Computed values

According to LC-ωPBE-D3(BJ)/SMD//B3LYP-D4, the aqueous cleavage of the Si-C bond of SiF3-CH3 (a cluster model of a low-k organosilicate) by F⁻ (1 further explicit water, etchant at 1 mol/L, associative path) (remark: this method missed its lab check; no saddle was found, so a constrained structure stands in for it; in ωB97M-V/SMD it lies below a neighboring minimum, so is no barrier from that side; with so few waters the separated reactants lie too high, so the etchant seems too reactive) has a Gibbs energy of the first transition state relative to the separated reactants (Si-F forms, 25 °C) of 29.5 kJ/mol. At the ωB97M-V/C-PCM//B3LYP-D4 level, the aqueous cleavage of the Ge-O bond of Ge(GeH3)3-OH (a cluster model of germanium) by F⁻ (3 further explicit waters, etchant at 1 mol/L, associative path) (remark: this method missed its lab check; no saddle was found, so a constrained structure stands in for it) shows a Gibbs energy of the first transition state relative to the separated reactants (Ge-F forms, 25 °C) of 72.2 kJ/mol.